{"compound": "4H-silicon carbide", "space_group": "P6₃mc, #186", "system": "Sn at the C position, 4H, hexagonal carbon site, neutral charge state, defect density 1e20 cm⁻³", "method": "PBEsol (partly with r²SCAN force constants) + T-matrix and Boltzmann transport", "remark": "the same calculation in r2SCAN missed its lab check; from a small supercell, whose images affect the defect strongly", "average phonon-defect scattering rate at 2 THz due to force-constant changes only [ns⁻¹]": 0.16, "average phonon-defect scattering rate at 3 THz due to force-constant changes only [ns⁻¹]": 0.85, "average phonon-defect scattering rate at 4 THz due to force-constant changes only [ns⁻¹]": 3.1, "average phonon-defect scattering rate at 6 THz due to force-constant changes only [ns⁻¹]": 42, "average phonon-defect scattering rate at 8 THz due to force-constant changes only [ns⁻¹]": 170, "average phonon-defect scattering rate at 12 THz due to force-constant changes only [ns⁻¹]": 99}